First-principles data

MgBeSi2P4 [I-4], temperature: 600, carriers: electrons, doping: 19 by r2SCAN's bands with HSE06's correction to the gap (with spin-orbit coupling) → calculated band gap with spin-orbit coupling 1.96 eV
BiTeS3 [P2_1/m] by r2SCAN+rVV10 → formation energy -0.06 eV/atom